Simulation summary

We ran rev-vdW-DF2 on an ordered monolayer of the thiol C18H38S (R-SH → RS* + ½ H2, R = octadecyl) on clean Ni(111) (surface density 5.5 molecules per nm², 2 in each cell) (remark: not checked against measurements; uncertain by about 0.2 μB) and found that its change in the ferromagnetic slab's spin moment on coating is -0.3 μB per molecule.

We ran BEEF-vdW on rev-vdW-DF2 geometries on an ordered monolayer of the sulfonic acid C6H6O3S (R-SO3H → RSO3* + ½ H2, R = phenyl) on clean Co(0001) (surface density 4.76 molecules per nm², 2 in each cell) (remark: not checked against measurements; uncertain by about 0.2 μB) and found that its change in the ferromagnetic slab's spin moment on coating is -0.1 μB per molecule.